Computed values

| compound | space group | system | theory | remark | result |
|---|---|---|---|---|---|
| C-type Y2O3 | - | strontium atom occupying an yttrium lattice site (Sr_Y), on the 8a site with 6 O neighbours at a mean 2.28 Å | r²SCAN | - | d_NN(Sr–O) at q = 0 2.42 Å; Sr off-site displacement, q = 0 0.04 Å |
| tetragonal rutile SnO2 | - | strontium atom occupying a tin lattice site (Sr_Sn) | HSE06 | - | d_NN(Sr–O) at q = -2 2.28 Å; Sr off-site displacement, q = -2 0.01 Å |
| Zn2SnO4 | P4122 | Sr on Sn's site | DD-RSH-CAM | this charge state isn't settled | d_NN(Sr–O) at q = -1 2.29 Å; Sr off-site displacement, q = -1 0.14 Å; d_NN(Sr–O) at q = -2 2.31 Å; Sr off-site displacement, q = -2 0.15 Å |
| α-quartz SiO2 | P3221, trigonal | strontium atom occupying a silicon lattice site (Sr_Si) | DD-RSH-CAM | this charge state isn't settled | d_NN(Sr–O) at q = 0 2.25 Å; Sr off-site displacement, q = 0 1.54 Å; d_NN(Sr–O) at q = -1 2.18 Å; Sr off-site displacement, q = -1 1.40 Å; d_NN(Sr–O) at q = -2 2.23 Å; Sr off-site displacement, q = -2 0.36 Å |